V₆GaSn (space group Pm3̄); DFT-r2SCAN; C11: 241 GPa; C12: 67.2 GPa; C44: 63.8 GPa
Ti₈NiZn₃ (space group P4/mmm); DFT-r2SCAN; C11: 209 GPa; C12: 65.3 GPa; C13: 114 GPa; C33: 150 GPa; C44: 105 GPa; C66: 46.7 GPa